Computed values

Task: estimate the r2SCAN result for ZnCm2TiO6 (space group P2_1/c, #14).
Answer: minimum Ti–O interatomic distance 1.96 Å, minimum Zn–O interatomic distance 2.09 Å and Cm–O nearest-neighbor distance 2.32 Å

Q: What does r2SCAN give for Sr6AuZn (space group I4/mmm, #139)?
A: The minimum Sr–Au interatomic distance is 3.34 Å, the minimum Sr–Zn interatomic distance is 3.34 Å and the shortest Sr–Sr bond length is 3.65 Å.

Task: estimate the r2SCAN result for Mg3Au2Sn (space group P4/mmm, #123).
Answer: minimum Mg–Au interatomic distance 2.82 Å and minimum Mg–Sn interatomic distance 3.22 Å

Q: What does r²SCAN+U+rVV10 give for copper hydroxide fluoride (space group P2_1/c, #14)?
A: The minimum O–H interatomic distance is 0.99 Å, the minimum H–F interatomic distance is 1.59 Å and the minimum Cu–F interatomic distance is 1.95 Å.

Task: estimate the r2SCAN result for BaYMnS4 (space group P-1, #2).
Answer: minimum Mn–S interatomic distance 2.23 Å, minimum Y–S interatomic distance 2.74 Å and minimum Ba–S interatomic distance 3.05 Å

Task: estimate the r²SCAN+U result for Ba4ScU3O12 (space group C2/m, #12).
Answer: minimum U–O interatomic distance 2.13 Å, minimum Sc–O interatomic distance 2.14 Å and minimum Ba–O interatomic distance 2.67 Å

Q: What does r2SCAN give for ordered W0.5Mo0.5Ge2 (space group P4/mmm, #123)?
A: The shortest Ge–Ge bond length is 2.64 Å, the minimum Mo–Ge interatomic distance is 2.70 Å and the minimum W–Ge interatomic distance is 2.70 Å.

Q: What does r2SCAN give for AgPdGaF6 (space group P4_2nm, #102)?
A: The minimum Ga–F interatomic distance is 1.89 Å, the minimum Pd–F interatomic distance is 2.19 Å and the minimum Ag–F interatomic distance is 2.33 Å.

Task: estimate the r²SCAN+rVV10 result for CuSnGeTe3 (space group P2_1/m, #11).
Answer: shortest Cu–Cu bond length 2.46 Å, minimum Cu–Te interatomic distance 2.56 Å, minimum Ge–Te interatomic distance 2.91 Å and minimum Sn–Te interatomic distance 2.99 Å

Task: estimate the r2SCAN result for Sc5Ru4In (space group P4/mmm, #123).
Answer: minimum Sc–Ru interatomic distance 2.69 Å and minimum Sc–In interatomic distance 3.14 Å

Q: What does r²SCAN+U give for Y8Cu7MgO20 (space group P1)?
A: The minimum Cu–O interatomic distance is 1.92 Å, the minimum Mg–O interatomic distance is 1.98 Å and the minimum Y–O interatomic distance is 2.20 Å.

Q: What does r²SCAN+U give for Sr2Cr2O7 (space group C2/m, #12)?
A: The minimum Cr–O interatomic distance is 1.67 Å and the minimum Sr–O interatomic distance is 2.49 Å.

Q: What does r2SCAN give for strontium hafnate (space group R-3, #148)?
A: The minimum Hf–O interatomic distance is 2.05 Å and the minimum Sr–O interatomic distance is 2.45 Å.

Q: What does r2SCAN give for Sc4RuPt3 (space group I4/mmm)?
A: The minimum Sc–Pt interatomic distance is 2.77 Å and the minimum Sc–Ru interatomic distance is 2.81 Å.

Task: estimate the r²SCAN+rVV10 result for (H3O)2H2P2O6 (space group Pccn).
Answer: minimum H–O interatomic distance 1.01 Å and minimum P–O interatomic distance 1.52 Å

Q: What does r²SCAN+rVV10 give for Rb2Zn5Sb4 (space group Cmcm)?
A: The minimum Zn–Sb interatomic distance is 2.64 Å and the minimum Rb–Zn interatomic distance is 3.60 Å.